amorphous InGaZnO4, O atom (bonded to 2 In and 1 Ga; 3.13 Å from the defect) at an O vacancy holding two H (charge 0; as two H on metals; the missing O was bonded to 1 In, 1 Ga and 1 Zn; nearest metals Ga at 1.8 Å, Zn at 2.2 Å, In at 2.3 Å, Zn at 2.8 Å and Ga at 3.6 Å) / DFT (r2SCAN) (remark: such values missed their lab check; a learned potential made the glass; includes a lasting rearrangement of the glass) / electric quadrupole coupling constant C_Q of the O-17 nucleus: 6.54 MHz / EFG tensor asymmetry: 0.49